Simulation summary

Within DFT (r2SCAN), PdHfO4 [P2/c] is found to have a calculated direct band gap of 1.12 eV.
Within hybrid DFT (HSE06), HfZrO4 [Pban] is found to have a calculated direct band gap of 6.07 eV, a ρ_calc of 8.31 g/cm3 and an energy relative to competing phases of 42 meV per atom.
K4Cu2Te2S [P-1] was studied in hybrid DFT (HSE06), where its calculated direct band gap equals 1.86 eV.
Within hybrid DFT (HSE06), BaCaO2 [Pnma] is found to have a calculated direct band gap of 4.26 eV.
cubic ordered BaSn0.5Ge0.5O3 [Fm-3m, no. 225] was studied in hybrid DFT (HSE06), where its calculated direct band gap equals 1.79 eV and its bandgap calculated with spin–orbit coupling (SOC) equals 1.78 eV.
tetragonal CuLiNaCsTe2 [P-4m2, no. 115] was studied in HSE06+D3, where its calculated direct band gap equals 1.77 eV, its bandgap calculated with spin–orbit coupling (SOC) equals 1.50 eV, its ρ_calc equals 5.19 g/cm3 and its energy relative to competing phases equals 35 meV per atom.
monoclinic RbSi3BP4 [P2_1/m, no. 11] was studied in hybrid DFT (HSE06), where its calculated direct band gap equals 2.32 eV and its bandgap calculated with spin–orbit coupling (SOC) equals 2.27 eV.
Within hybrid DFT (HSE06), orthorhombic ordered Cd0.5Zn0.5S [Pmn2_1, no. 31] is found to have a calculated direct band gap of 2.62 eV and a bandgap calculated with spin–orbit coupling (SOC) of 2.62 eV.
Within hybrid DFT (HSE06), orthorhombic ordered ZnSn0.5Ge0.5N2 [Pmn2_1, no. 31] is found to have a calculated direct band gap of 1.97 eV.
Within r2SCAN+U+rVV10, trigonal ThTe2 (thorium ditelluride) [P-3m1, no. 164] is found to have a calculated direct band gap of 1.96 eV.
Within r2SCAN+U, Mn2CrSbO6 [P21/c] is found to have a calculated direct band gap of 2.56 eV.
Within hybrid DFT (HSE06), monoclinic LiAs3O8 [P2_1/c, no. 14] is found to have a calculated direct band gap of 3.11 eV and a bandgap calculated with spin–orbit coupling (SOC) of 3.11 eV.
orthorhombic ScClF2 [Cmmm, no. 65] was studied in HSE06+D3, where its calculated direct band gap equals 5.55 eV, its ρ_calc equals 2.46 g/cm3 and its energy relative to competing phases equals 26 meV per atom.
Within r2SCAN+rVV10, monoclinic copper scandium indium sulfide (CuSc2InS4) [P2/m, no. 10] is found to have a calculated direct band gap of 0.96 eV.
Within hybrid DFT (HSE06), orthorhombic ThB4O8 [Pnma, no. 62] is found to have a calculated direct band gap of 6.89 eV, a ρ_calc of 5.64 g/cm3 and an energy relative to competing phases of -6 meV per atom.
rhombohedral Ta7O13N3 [R3m, no. 160] was studied in hybrid DFT (HSE06), where its calculated direct band gap equals 3.58 eV, its bandgap calculated with spin–orbit coupling (SOC) equals 3.55 eV, its ρ_calc equals 4.16 g/cm3 and its energy relative to competing phases equals 196 meV per atom.
chalcopyrite In0.5Al0.5As was studied in hybrid DFT (HSE06), where its calculated direct band gap equals 1.64 eV and its bandgap calculated with spin–orbit coupling (SOC) equals 1.54 eV.
La5Y3O12 [P1] was studied in hybrid DFT (HSE06), where its calculated direct band gap equals 5.44 eV, its bandgap calculated with spin–orbit coupling (SOC) equals 5.39 eV, its ρ_calc equals 5.65 g/cm3 and its energy relative to competing phases equals 13 meV per atom.
monoclinic sodium holmium titanium oxide (NaHoTi2O6) [P2_1/m, no. 11] was studied in hybrid DFT (HSE06) (remark: 4f levels left out), where its calculated direct band gap equals 3.91 eV and its bandgap calculated with spin–orbit coupling (SOC) equals 3.88 eV.
tetragonal ordered Hg0.5Zn0.5Te [I-42d, no. 122] was studied in hybrid DFT (HSE06), where its calculated direct band gap equals 0.96 eV, its bandgap calculated with spin–orbit coupling (SOC) equals 0.66 eV, its ρ_calc equals 6.78 g/cm3 and its energy relative to competing phases equals 4 meV per atom.
Within hybrid DFT (HSE06), orthorhombic lithium tantalum oxide (LiTa5O13) [Pmc2_1, no. 26] is found to have a calculated direct band gap of 4.28 eV and a bandgap calculated with spin–orbit coupling (SOC) of 3.92 eV.
W2SiS6 [P2] was studied in hybrid DFT (HSE06), where its calculated direct band gap equals 2.34 eV.
Within hybrid DFT (HSE06), orthorhombic Al5As3Se3 [Pmc2_1, no. 26] is found to have a calculated direct band gap of 3.10 eV.
Within hybrid DFT (HSE06), orthorhombic BeBaHF3 [Pnma, no. 62] is found to have a calculated direct band gap of 7.44 eV.